DFT results

Calculations on substitutional boron paired with cobalt in an interstitial position in diamond cubic Si (space group Fd-3m, #227) (charge 0, spin 1, about C3v symmetry, nucleus: Si with 4 Si at 2.35 to 2.37 Å, 4.63 Å from the atom with the most spin, mean of 3 alike) with r2SCAN on HSE06 geometries yield a spin density integrated over the atom's Voronoi cell of 0.012 electrons.